Simulation summary

| Formula | Space group | Theory | DOS(EF) [per eV per atom] |
|---|---|---|---|
| Ti4AlC3 | P63/mmc | DFT (r2SCAN) | 0.23 |
| KLi6ZrO6 | R-3m | DFT (r2SCAN) | 0.43 |
| V2ZnC | P63/mmc | DFT (r2SCAN) | 0.42 |
| Mg2Rh5BeB2 | P4/mbm | DFT (r2SCAN) | 0.28 |
| Mg3Rh2CuIn3 | P-62m | DFT (r2SCAN) | 0.37 |
| HfNbCr | Imma | DFT (r2SCAN) | 0.84 |
| neptunium(III) sulfide | Pnma | DFT (r2SCAN) | 0.037 |
| La2Pd4As3Te | P-4m2 | DFT (r2SCAN) | 0.48 |
| CaLa3Co8P8 | P4/mmm | DFT (r2SCAN) | 0.53 |
| Ni2HfSe3 | P21/m | r²SCAN+rVV10 | 0.52 |
| Mn3FeSi4 | R3 | DFT (r2SCAN) | 0.29 |
| LuCoC2 | Amm2 | DFT (r2SCAN) | 0.38 |
| hexagonal Laves phase MoBe2 | - | DFT (r2SCAN) | 0.31 |
| ScZr2Rh5 | Pbam | DFT (r2SCAN) | 0.64 |
| RhZnSn4 | I4/mcm | DFT (r2SCAN) | 0.52 |
| DyPt3B | P4mm | DFT (r2SCAN) | 0.16 |